Pb3Nb2TiO9 in P-3m1 | MACE-MPA-0 (machine-learned potential) | K0: 164 GPa